First-principles data

1. GdLuO2(O2) (Cm), temperature: 300: PBEsol share of the heat-carrying phonons' scattering that is by four-phonon collisions at 300 K by the Boltzmann equation in PBEsol 3.7 %, free path beyond which half of the heat is carried at 300 K by the Boltzmann equation in PBEsol 46.9 nm
2. orthorhombic TlGeTaO5 (Pna21), temperature: 300: PBEsol share of the heat-carrying phonons' scattering that is by four-phonon collisions at 300 K by the Boltzmann equation in PBEsol 17.3 %, free path beyond which half of the heat is carried at 300 K by the Boltzmann equation in PBEsol 1.0 nm
3. CuCdAuSiTe4 (I-4), temperature: 300: PBEsol share of the heat-carrying phonons' scattering that is by four-phonon collisions at 300 K by the Boltzmann equation in PBEsol 25.7 %, free path beyond which half of the heat is carried at 300 K by the Boltzmann equation in PBEsol 57.8 nm